First-principles data

Formula	Case	Functional	Remark	Highest harmonic wavenumber [cm-1]
aqueous [Ni(C9H6NO)(H2O)4]⁺	octahedral, triplet, ligand bound by 1 phenolic O and 1 ring N; ligand, in any protonation state: 8-hydroxyquinolinate	B3LYP-D4/C-PCM with no outer waters	-	3828
aqueous [Ti(C2O4)(OH)(H2O)3]⁺	distorted octahedral, singlet, ligand bound by 2 carboxyl O; ligand, in any protonation state: oxalate	B3LYP-D4/C-PCM with no outer waters	-	3802
[Ni(NH2O)(H2O)5]⁺(aq)	octahedral, triplet, ligand bound by 1 amine N; ligand, in any protonation state: hydroxylamine	B3LYP-D4/C-PCM with no outer waters	-	3826
dication [Al(C2H5NO2)(OH)(H2O)4]²⁺ in water	octahedral, singlet, ligand bound by 1 carboxyl O, protonated at amine N; ligand, in any protonation state: glycinate	B3LYP-D4/C-PCM with no outer waters	-	3853
[Ag(CN)(H2O)2](aq)	distorted T-shaped, singlet, ligand bound by 1 C; ligand, in any protonation state: cyanide	B3LYP-D4/C-PCM with no outer waters	-	3846
dication [Fe(H2NSO3)(H2O)5]²⁺ in water	octahedral, sextet, ligand bound by 1 sulfuryl O; ligand, in any protonation state: sulfamate	B3LYP-D4/C-PCM with no outer waters	-	3794
aqueous [ZnF2(OH)(H2O)]⁻	tetrahedral, singlet	B3LYP-D4/C-PCM with no outer waters	-	3820
[Hf(HO2)(OH)3(H2O)2](aq)	distorted pentagonal bipyramidal, singlet, ligand bound by 1 O and 1 OH, protonated at coordinated O; ligand, in any protonation state: peroxide	B3LYP-D4/C-PCM with no outer waters	-	3852
[NiCl4(H2O)2]2- in aqueous media	octahedrally coordinated, triplet spin state	B3LYP-D4/C-PCM with no outer waters	a species may have a lower form	3748
C3H6NO3⁻ in water	singlet, protonated at alcohol O; ligand, in any protonation state: L-serinate	B3LYP-D4/C-PCM with no outer waters	-	3635
[Sc(HPO4)(H2O)5]⁺(aq)	pentagonal bipyramidal, singlet, ligand bound by 2 phosphoryl O, protonated at phosphoryl O; ligand, in any protonation state: phosphate	B3LYP-D4/C-PCM with no outer waters	-	3841
[TaO(C2HO4)(C2O4)(H2O)2](aq)	pentagonal bipyramidal, singlet, ligand bound by 4 carboxyl O, protonated at carboxyl O; ligand, in any protonation state: oxalate	B3LYP-D4/C-PCM with no outer waters	-	3817
[MoO2Cl(OH)2]2- in aqueous media	trigonal bipyramidal, doublet	B3LYP-D4/C-PCM with no outer waters	-	3773
aqueous [Bi(C2H3N3)(OH)(H2O)4]²⁺	pentagonal pyramidal, singlet, ligand bound by 1 ring N, protonated at ring N; ligand, in any protonation state: 1,2,4-triazole	B3LYP-D4/C-PCM with no outer waters	-	3820
aqueous [VO2(C3H2O4)(H2O)]⁻ ion	distorted trigonal bipyramidal, singlet, ligand bound by 2 carboxyl O; ligand, in any protonation state: malonate	B3LYP-D4/C-PCM with no outer waters	-	3808
aqueous [In(C4H13N3)(H2O)3]³⁺	distorted octahedral, singlet, ligand bound by 3 amine N; ligand, in any protonation state: diethylenetriamine	B3LYP-D4/C-PCM with no outer waters	-	3800
[Zn(C2H4NO2)(H2O)4]⁺(aq)	octahedral, singlet, ligand bound by 1 O on N and 1 carbonyl O, protonated at amide N; ligand, in any protonation state: acetohydroxamate	B3LYP-D4/C-PCM with no outer waters	-	3828
[MoO2(C3H5O3)(OH)(H2O)](aq)	distorted octahedral, singlet, ligand bound by 1 alcohol O and 1 carboxyl O, protonated at carboxyl O; ligand, in any protonation state: L-lactate	B3LYP-D4/C-PCM with no outer waters	-	3833
aqueous [WO2(OH)(H2O)3]⁺	distorted octahedral, singlet	B3LYP-D4/C-PCM with no outer waters	-	3808
aqueous [As(C4H3O6)(OH)3]⁻	octahedral, singlet, ligand bound by 2 alcohol O and 1 carboxyl O, protonated at carboxyl O; ligand, in any protonation state: L-tartrate	B3LYP-D4/C-PCM with no outer waters	-	3772
aqueous [SbCl5]²⁻	square pyramidal, singlet	B3LYP-D4/C-PCM with no outer waters	-	284
aqueous [WO2F2(H2O)2]	distorted octahedral, singlet	B3LYP-D4/C-PCM with no outer waters	-	3813
aqueous [Ta(C3H7NO2)(OH)5]	octahedral, singlet, ligand bound by 1 carboxyl O, protonated at amine N; ligand, in any protonation state: β-alaninate	B3LYP-D4/C-PCM with no outer waters	-	3842
aqueous [VO2(H2O)4]⁺	distorted octahedral, singlet	B3LYP-D4/C-PCM with no outer waters	-	3829
[Pt(NH3)(OH)(H2O)2]⁺(aq)	square planar, spin multiplicity 1	B3LYP-D4/C-PCM with no outer waters	-	3784
aqueous [Cu(C7H6N2)(H2O)2]⁺	distorted T-shaped, singlet, ligand bound by 1 ring N, protonated at ring N; ligand, in any protonation state: benzimidazole	B3LYP-D4/C-PCM with no outer waters	-	3838
[WO2(C6H5O3)(OH)(H2O)](aq)	distorted octahedral, singlet, ligand bound by 1 carbonyl O and 1 phenolic O; ligand, in any protonation state: maltolate	B3LYP-D4/C-PCM with no outer waters	-	3822
dication [Pt(OH)2(H2O)4]²⁺ in water	singlet state, octahedral geometry	B3LYP-D4/C-PCM with no outer waters	-	3746
dication [HfF2(H2O)6]²⁺ in water	singlet complex with a dodecahedral structure	B3LYP-D4/C-PCM with no outer waters	-	3819
aqueous [RuF5(OH)]²⁻	octahedral, triplet	B3LYP-D4/C-PCM with no outer waters	-	3738
dication [Al(H3SiO4)(H2O)5]²⁺ in water	octahedral, singlet, ligand bound by 1 O, protonated at O ×3; ligand, in any protonation state: silicate	B3LYP-D4/C-PCM with no outer waters	-	3808
[Ge(HO2)3(OH)3]2- in aqueous media	octahedral, singlet, ligand bound by 3 O, protonated at O ×3; ligand, in any protonation state: peroxide	B3LYP-D4/C-PCM with no outer waters	-	3804